Calculated properties

## a-SiO$_{2}$ (4.1 OH/nm²), reaction O-H* + MoO2Cl2 → O-MoO2Cl* + HCl at a full inhibitor layer of benzotriazole (bound by benzotriazole + OH* → C6H4N3* + H2O; 2.1 per nm²), less one molecule per cell,, 1.45 nm² cell, gas at 10 Pa
transition-state theory on r2SCAN+rVV10 results
remark: not checked against measurements; one patch of a glass that a learned potential made; the reference layer relaxed to a lower form; the slab has a lower form; with estimated vibrations
Arrhenius parameter E$_{a}$ for the rate constant from the adsorbed state at 400 °C: 1.08 eV
log10 of the forward prefactor in s⁻¹ at 400 °C, with the adsorbed state as the initial state: 13.2
log10 of the forward rate constant from the adsorbed state (s⁻¹) at 400 °C: 5.1
log10 k$_{r}$ (reverse reaction, k$_{r}$ in s⁻¹) at 400 °C: 10.8
E$_{A}$ (Arrhenius) for volatile product desorption at 400 °C: 0.33 eV
base-10 logarithm of the Arrhenius A factor for release of the gaseous product from the surface, in s⁻¹, at 400 °C: 15.2

## a free-standing (112) film of 8 cation layers cut from tetragonal (P42/nmc) HfO2, indexed on a 3.6 × 3.6 × 5.2 Å cell, with 1 H2O taken up on each face per 36 Å² cell
r2SCAN+rVV10 results
remark: not checked against measurements; it may have no barrier to the lower form; sensitive to the arrangement of H; only metastable; the k-mesh can miss a band edge
electron affinity χ referenced to the bulk CBM on the side with the higher vacuum level: 2.85 eV
depth of the bulk conduction band minimum below vacuum on the lower-vacuum-level side: 2.66 eV

## unmodified molybdenum (110), ordered monolayer of the thiol C18H38S (R-SH → RS* + ½ H2, R = octadecyl), 4.09 molecules per nm², 2 per cell
optB88-vdW on rev-vdW-DF2 geometries results
remark: this kind of calculation missed its lab check; such changes were mostly too negative; noisy by about 0.05 eV
work function change upon coating: -1.93 eV

## non-crystalline InGaZnO$_{4}$ formed by cooling at 270 kelvin per picosecond, O atom (neighbours Ga at 1.84 Å (which has 4 O), Ga at 1.90 Å (5 O), In at 2.13 Å (4 O); 3.03 Å from the defect) at interstitial H (charge -1; as H on metal; nearest metals In at 1.7 Å, Zn at 3.0 Å, Ga at 3.2 Å, Zn at 3.4 Å and Zn at 3.5 Å)
LAK ΔSCF on r2SCAN geometries results
remark: not checked against measurements; a learned potential made the glass; usually not the lowest form at this charge; without the cell's charged background, about 0.2 eV higher per unit of positive charge
O 1s XPS binding energy shift vs. the mean over O atoms in the defect-free film: -0.44 eV

## dimerized Si(100)-(2×1) surface saturated with one H atom per dimer atom, reaction Si-H* + HfCp(OMe)3 → Si-OMe* + HfH(C5H5)(OMe)2 (HfCp(OMe)3 = (cyclopentadienyl)trimethoxohafnium), 1.18 nm² cell
HSE06-D3(BJ)//r2SCAN+rVV10 results
remark: r2SCAN+rVV10 missed its lab check on barriers; the saddle covers only part of the step
activation barrier from the adsorbed state: 0.69 eV
E$_{TS}$ − E(separated reactants): 0.00 eV

## Ru (space group P63/mmc), randomly placed interstitial N atoms, 3.1 per 100 lattice sites
r2SCAN on PBEsol geometries results
approximate relative contribution of ruthenium to the PDOS at E$_{F}$: 100 %
approximate relative contribution of nitrogen to the PDOS at E$_{F}$: 0.0 %

## gas-phase addition reaction of RuO$_{4}$ with HI giving RuO$_{3}$(OH)I
ωB97X-D3(BJ) results
remark: a species has a lower, rearranged form
d(H–I) of the broken bond in the product: 4.66 Å
Mayer's bond order for the ruptured hydrogen-iodine bond in the reaction product: 0.00
newly formed Ru–I bond distance in the product: 2.64 Å
Ru-I Mayer BO (bond formed, product): 1.03
newly formed H–O bond distance in the product: 0.97 Å
H-O Mayer BO (bond formed, product): 0.94

## H:Si$_{0.5}$Ge$_{0.5}$(100)-(2×1) with both atoms of every dimer singly H-terminated, C atom (in CF2; bonded to 2 F, and to Si and Ge of the surface) of reacted CF2 (inserted into a surface Ge-Si bond), coverage 0.82 per nm²
PBEsol ΔSCF on r2SCAN+rVV10 geometries results
remark: one random arrangement of the alloy; other products may be lower
BE(C 1s) relative to E$_{vac}$ of the surface prior to adsorption (single-line experimental calibration): 292.17 eV